{"compound": "Au transport along the coincidence interface of Rh(111) with SiO2(0001) (α-quartz, O-terminated)", "system": "periodic interface cell with 13:4 surface cells, 13.9° between the lattices, SiO2 strain -1.5% × -1.5%", "method": "RPBE", "remark": "the same calculation in r2SCAN missed its lab check; an idealized interface", "migration barrier of the pair of substitutional Au and a vacancy on Rh sites (along [-101]) [eV]": 2.36, "migration barrier of the pair of substitutional Au and a vacancy on Rh sites (along [1-21]) [eV]": 2.36, "migration barrier of the Au interstitial or interstitialcy (along [-101]) [eV]": 2.08, "migration barrier of the Au interstitial or interstitialcy (along [1-21]) [eV]": 2.08}